DFT results

Task: estimate the r²SCAN+U result for LiFeRuO4 [Imma].
Answer: enthalpy of formation -1.63 eV atom⁻¹

Q: What does r2SCAN meta-GGA give for Na3GdO3 [I4132]?
A: The enthalpy of formation is -2.19 eV atom⁻¹.

Task: estimate the r²SCAN+rVV10 result for ordered Hg0.5Zn0.5S [I-42d].
Answer: enthalpy of formation -0.58 eV atom⁻¹

Q: What does r2SCAN meta-GGA give for MoO5Si [P4/n]?
A: The enthalpy of formation is -2.44 eV atom⁻¹.

Q: What does HSE06 hybrid DFT give for ordered Mg0.2Hg0.8Te [I-4m2]?
A: The enthalpy of formation is -0.43 eV atom⁻¹.

Task: estimate the r²SCAN+rVV10 result for Al3Te5Tl [Cm].
Answer: enthalpy of formation -0.49 eV atom⁻¹

Q: What does DFT (PBE) give for AcOI [P4/nmm]?
A: The enthalpy of formation is -2.78 eV atom⁻¹.

Task: estimate the r²SCAN+rVV10 result for NaNdTe2 [I4_1/amd].
Answer: enthalpy of formation -1.56 eV atom⁻¹